Computed values

* wolframite-type MgWO4, sulfur atom occupying an oxygen lattice site (S_O) (next to 1 W), 1 in 16: r2SCAN+rVV10 (remark: doubtful: it includes the strain energy of another functional's geometry) ΔE_sub 4.7 eV
* orthorhombic Y2PtZn3 (space group Pmm2), neutral vacancy on the zinc sublattice (V_Zn) (next to 1 Pt and 2 Zn), 24-atom cell, from the pure elements: r2SCAN+D3(BJ)-ATM formation energy E_f 1.7 eV
* Fr2MgF4 (space group I4/mmm): HISS calculated E_gap 8.3 eV
* hexagonal Y3FeAl3Sn2 (space group P-62m), (10-10) surface plane, 12.4 Å film: r²SCAN ⟨d_NN⟩ 2.725 Å, distance between the top and bottom atomic planes of the slab 10.81 Å, separation of the closest pair of atoms 2.574 Å
* monoclinic SrBiO2Br (space group P21/m), (010) surface plane, 8.5 Å film: MACE-MPA-0 (machine-learned potential) surface energy γ 0.4 J/m²
* trigonal ZrPt3Se5Te3 (space group P3m1), neutral vacancy on the selenium sublattice (V_Se) (site 1 of 5), 36-atom cell, from the pure elements: PET-OMAD-S (machine-learned potential) (remark: doubtful: it includes the strain energy of another functional's geometry) formation energy E_f 1.8 eV
* triclinic Ag2Al2S2TeSe (space group P1): DD-PBE0 calculated E_gap 2.4 eV
* cubic Cu3AsS4 (space group P-43m), nitrogen atom occupying a sulfur lattice site (N_S), 1 in 16: r²SCAN ΔE_sub 1.9 eV